DFT results

According to PBEsol on HSE06 geometries, a Si dangling bond (backed by three Si, a centre of the Pb family) with added F (charge 0; 0.1 Å into the Si0.75Ge0.25 from the interface; nearest its centre are F at 0.8 Å, Si at 0.8 Å and Si at 2.6 Å) in a stack of SiO2 on Si0.75Ge0.25(110) strained to Si (remark: atoms' shifts narrowly missed their lab check; one small model of the interface) has a defect-induced initial-state Si 2p core-level shift for one atom 0.8 Å from the defect center of 0.82 eV, a defect-induced initial-state Si 2p core-level shift for one atom 2.6 Å from the defect center of -0.05 eV, a defect-induced ΔE$_B$(Si 2p) (initial state, averaged over 2 atoms 2.7 Å from the defect center) of -0.01 eV, a defect-induced initial-state O 1s core-level shift for one atom 3.0 Å from the defect center of -0.04 eV, a defect-induced initial-state O 1s core-level shift for one atom 3.1 Å from the defect center of -0.07 eV and a defect-induced initial-state O 1s core-level shift for one atom 3.2 Å from the defect center of -0.11 eV. At the PBEsol on HSE06 geometries level, interstitial C (charge +2; 0.9 Å into the 4H-SiC from the interface; nearest its centre are C at 0.0 Å, C at 1.5 Å and C at 1.5 Å) in a stack of SiO$_2$ film on (1$\bar{1}$00)-oriented 4H-SiC (remark: atoms' shifts narrowly missed their lab check; one small model of the interface; includes a wider rearrangement of the stack; atoms move off their sites) shows a defect-induced initial-state Si 2p core-level shift for one atom 2.9 Å from the defect center of 0.84 eV, an initial-state Si 2p core-level shift (CLS) in binding energy due to the defect for a single atom at 3.0 Å from its centre (3rd highest in value of 3 inequivalent sites there) of 0.95 eV, a defect-induced chemical shift of the silicon 2p binding energy (initial state, one atom, 2nd highest value among 3 environments at 3.0 Å from the defect centre) of 1.22 eV, a defect-induced initial-state Si 2p binding-energy shift for one atom 3.0 Å from the defect center (highest value among 3 site types at that distance) of 1.50 eV, a defect-induced initial-state C 1s core-level shift for one atom 3.0 Å from the defect center of 0.78 eV and a defect-induced Si 2p XPS binding energy shift in the initial-state approximation for the one atom of the lower-valued of 2 types located 3.1 Å from the center of the defect of 1.23 eV.